{"compound": "NbB3", "space_group": "R-3m", "method": "DFT (PBEsol)", "density of states within about 0.2 eV of the Fermi level [states/eV per atom]": 0.417, "shear modulus (Hill average) [GPa]": 191.1, "Young's modulus (Hill average) [GPa]": 455.9, "elastic constant C11 [GPa]": 532.9, "elastic constant C12 [GPa]": 113.7, "elastic constant C13 [GPa]": 135.7}
{"compound": "FeRh3Al2", "space_group": "P4/mmm", "method": "optPBE-vdW", "remark": "without LO-TO splitting", "highest zone-center phonon frequency [cm-1]": 363}
{"compound": "MgHf₂Sn", "space_group": "P4/mmm", "method": "DFT (PBEsol)", "remark": "without LO-TO splitting", "highest zone-center phonon frequency [cm-1]": 268}
{"compound": "BaLuO₆Br", "space_group": "P312", "system": "at 3 GPa", "method": "DFT (PBEsol)", "volume [Å³/atom]": 15}
{"compound": "CaAl₂C₂", "space_group": "P-3m1", "method": "DD-r²SCANH", "calculated smallest direct gap [eV]": 2.960}
{"compound": "zinc-blende SiGe", "space_group": "F-43m", "system": "at 4.5 GPa", "method": "PET-OMAD-S (machine-learned potential)", "shear modulus (Hill average) [GPa]": 46.82, "Young's modulus (Hill average) [GPa]": 120.9, "elastic constant C11 [GPa]": 140.0, "elastic constant C12 [GPa]": 75.08, "elastic constant C44 [GPa]": 59.82, "Poisson's ratio (Hill average)": 0.292}
{"compound": "Co₂PtNiAl₂", "space_group": "P4mm", "method": "AM05", "density of states within about 0.2 eV of the Fermi level [states/eV per atom]": 0.804, "spin polarisation near the Fermi level [%]": -42.10, "largest spin moment on one atom [μB]": 1.429}
{"compound": "Ca₂LaAl₉", "space_group": "R-3m", "method": "OFR2", "density of states within about 0.4 eV of the Fermi level [states/eV per atom]": 0.456}
{"compound": "KNaMgSiS₄", "space_group": "I222", "method": "DFT (PBEsol)", "remark": "doubtful: the cell is unstable against strain in DFT", "bulk modulus [GPa]": 32}
{"compound": "Ca3MgN", "space_group": "Pm-3m", "method": "DFT (r2SCAN)", "electron-phonon coupling constant λ": 0.213, "electrons' mean free path at 300 K [nm]": 9.799}
{"compound": "K₂InH₅", "space_group": "P4/mmm", "method": "DFT (r2SCAN)", "volume [Å³/atom]": 18}
{"compound": "IrPTe", "space_group": "Pca2₁", "system": "on the lattice of IrAsTe", "method": "hybrid DFT (HSE06)", "calculated smallest direct gap [eV]": 2.063}
{"compound": "LaFBrI", "space_group": "R3m", "method": "PET-MAD-S 1.6+D3(BJ) (machine-learned potential)", "elastic constant C44 [GPa]": 6.26, "Poisson's ratio (Hill average)": 0.282}
{"compound": "RbSnSb", "space_group": "R3m", "method": "PBEsol+D3(BJ)", "mean electron effective mass [m_e]": 0.27}
{"compound": "Sr₂Pd₂Au₂SiGe₃", "space_group": "C2", "method": "vdW-DF", "density of states within about 0.4 eV of the Fermi level [states/eV per atom]": 0.437}
{"compound": "alpha-Sn", "space_group": "Fd-3m", "method": "rSCAN", "density of states within about 0.4 eV of the Fermi level [states/eV per atom]": 0.061}
{"compound": "Ca₂CuO₃", "space_group": "Immm", "method": "PBEsol+DMFT", "largest lasting moment of a d shell in the paramagnet [μB]": 0.750, "largest instantaneous moment of a d shell [μB]": 0.906}
{"compound": "Y₃Sc₂In₂N₇", "space_group": "I4/mmm", "method": "SevenNet-l3i5 (machine-learned potential)", "formation energy [eV/atom]": -1.2}
{"compound": "VWCu₂", "space_group": "Cmmm", "method": "DFT (PBEsol)", "remark": "without LO-TO splitting", "highest zone-center phonon frequency [cm-1]": 275}
{"compound": "WAlSe₄", "space_group": "C2/m", "method": "DFT (r2SCAN)", "volume [Å³/atom]": 22}
{"compound": "Ca₆STeSe₄", "space_group": "C2/m", "method": "DFT (PBEsol)", "hole mass (harmonic mean over directions) [m_e]": 0.407, "shear modulus (Hill average) [GPa]": 33.63, "Young's modulus (Hill average) [GPa]": 82.64, "Poisson's ratio (Hill average)": 0.229, "longitudinal speed of sound in a polycrystal [km/s]": 4.982}
{"compound": "WTi₂C₂Si", "space_group": "P6₃/mmc", "method": "WC", "density of states within about 0.4 eV of the Fermi level [states/eV per atom]": 0.481}
{"compound": "Ge₃Si₅", "space_group": "P-4m2", "system": "+3.6% biaxial strain in the (110) plane, other dimensions held", "method": "Tersoff (force field)", "energy relative to the unstrained cell [meV/atom]": 32.00, "mean in-plane stress, positive in tension [GPa]": 6.296}
{"compound": "Mg3ZnO4", "space_group": "Pmmm", "system": "+2.4% biaxial strain in the (001) plane, other dimensions held", "method": "hybrid DFT (HSE06)", "calculated band gap [eV]": 4.5}
{"compound": "CsKHgTe", "space_group": "F-43m", "method": "DFT (PBEsol)", "bulk modulus [GPa]": 15}
{"compound": "Pt8NiPd", "space_group": "P4/m", "system": "-1.6% biaxial strain in the (001) plane", "method": "PBEsol+DMFT", "largest lasting moment of a d shell in the paramagnet [μB]": 0.509, "largest instantaneous moment of a d shell [μB]": 1.056, "mass enhancement of the quasiparticles": 1.207}
{"compound": "Ba₂SrNP", "space_group": "P4/mmm", "method": "DFT (r2SCAN)", "remark": "without LO-TO splitting", "highest zone-center phonon frequency [cm-1]": 171}
{"compound": "anti-CdI2-type Ti₂O", "system": "+2% uniaxial strain along [1-100]", "method": "SevenNet-l3i5 (machine-learned potential)", "lowest optical phonon at the zone centre (negative if imaginary) [cm⁻¹]": 181.9}
{"compound": "Hf₂Rh₂AsP", "space_group": "P-4m2", "method": "SevenNet-0 (machine-learned potential)", "lowest optical phonon at the zone centre (negative if imaginary) [cm⁻¹]": 37.90}
{"compound": "LiNaMoSe₄", "space_group": "I-4", "method": "hybrid DFT (HSE06)", "calculated band gap [eV]": 1.7}
{"compound": "Sr₃OS₂", "space_group": "P-3m1", "method": "SevenNet-0 (machine-learned potential)", "volume [Å³/atom]": 24}
{"compound": "LiMgCuSn", "space_group": "F-43m", "method": "revTPSS", "volume [Å³/atom]": 16}